Simulation summary

1. luzonite Ga0.75Al0.25As in P-43m, Cu incorporated on the Ga sublattice (CuGa), ordered phase of the alloy: DFT-HSE06 (remark: this method missed its lab check) highest stable charge 0.00 e, lowest stable charge -2 e
2. As2Se3 in C2/m, Ba on As's site, on the 4i site with 6 Se neighbours at a mean 2.68 Å: DD-RSH-CAM (remark: this method missed its lab check) highest stable charge 1 e, lowest stable charge -1 e
3. MgZnO2 in Pmc21, Ni on Zn's site, an ordered alloy: r²SCAN with HSE06 band edges (remark: a further charge may be stable; this method missed its lab check) highest stable charge 1 e, lowest stable charge 0.00 e
4. ordered Ga0.5Al0.5Sb in P-4m2, W incorporated on the Al sublattice (WAl), ordered phase of the alloy: DFT-HSE06 highest stable charge 1 e
5. ordered PbZr0.5Ti0.5O3 in R3m, Fe incorporated on the Pb sublattice (FePb), Wyckoff 3a site, 9-fold coordinated by O, mean neighbour distance 2.77 Å: DFT-HSE06 (remark: a lower state may be missing; a charge may not be stable; this method missed its lab check) highest stable charge 3 e
6. stibnite antimony(III) sulfide, Li incorporated on the Sb sublattice (LiSb), 4c Wyckoff site, 6 S neighbors, mean distance 2.84 Å: r²SCAN+rVV10 with HSE06 band edges (remark: a further charge may be stable; a lower state may be missing) highest stable charge 0.00 e, lowest stable charge -2 e
7. rhombohedral bismuth(III) telluride in R-3m, Sr incorporated on the Bi sublattice (SrBi): r²SCAN+rVV10 with HSE06 band edges (remark: this method missed its lab check) highest stable charge 0.00 e, lowest stable charge -1 e
8. zinc(II) oxide (ZnO), B incorporated on the O sublattice (BO): r²SCAN with HSE06 band edges (remark: a further charge may be stable) highest stable charge 5 e